SevenNet-l3i5 (machine-learned potential) run on tetragonal Ni3Zn in #139 finished: energy of formation = -0.1 eV per atom
r²SCAN run on orthorhombic BeAg2GeSe4 in #40 finished: density of states within about 0.4 eV of the Fermi level = 0.383 states/eV per atom, energy relative to the I-4 order = 126.5 meV/atom